DFT results

| Crystal | System | Theory | Remark | Shortest bond length C-H [Å] | Longest bond length C-H [Å] | Bond length C-N [Å] | Height above the adsorbate-free surface's top heavy atom [Å] |
|---|---|---|---|---|---|---|---|
| α-cristobalite SiO2(101) surface with 4.9 single silanol groups per nm² | C atom (in C6H19AlHfN3O2; bonded to 3 H and N; one of 6 alike) of the adsorbed product of the step Al-O-H* + Hf(NMe2)4 → Al-O-Hf(NMe2)3* + HNMe2 (earlier: AlMe3 monomer binds at O-H and loses Me as CH4, then H2O replaces the grafted group's Me with OH, releasing CH4 (twice)), coverage 0.61 per nm² | r²SCAN+rVV10 | the product may have lower forms | 1.09 | 1.10 | 1.45 | 3.0 |